DFT results

Task: estimate the a mean-field microkinetic model on r2SCAN+rVV10//rev-vdW-DF2 (worse than guessing on published processes) result for thermal ALD of Ru on Ru(0001) from RuH2(PF3)4, then O2, then NH3 (doses: 10 Pa for 2 s then 100 Pa for 10 s then 100 Pa for 10 s, with 5 s purges) (remark: this model missed its lab check; unlimited, CVD-like growth from an endless supply of gas, with solid RuO2 favoured; the precursor alone deposits more if its residues can form a compound).
Answer: net growth per cycle (GPC) of Ru at 300 °C 0.21 atoms/nm²

Q: What does a mean-field microkinetic model on rev-vdW-DF2 (worse than guessing on published processes) give for thermal ALD of RuSi on Ru/Si-terminated CsCl-type RuSi(110) from Ru(chd)(CO)3, then SiCl4, then H2 (doses: 10 Pa for 2 s then 100 Pa for 10 s then 100 Pa for 10 s, with 5 s purges, chd: 1,3-cyclohexadiene) (remark: this model missed its lab check; growth from the precursor alone may be false; the model has no sink for the precursor's carbon, so any that stays limits growth; some by-products' volatility is assumed; no growth of RuSi; that may be false, as this functional puts deposition too far uphill)?
A: The net growth per cycle (GPC) of Ru at 200 °C is 0.00 atoms/nm², the net growth per cycle (GPC) of Si at 200 °C is 0.00 atoms/nm², the net growth per cycle (GPC) of Ru at 300 °C is 0.00 atoms/nm² and the net growth per cycle (GPC) of Si at 300 °C is 0.0071 atoms/nm².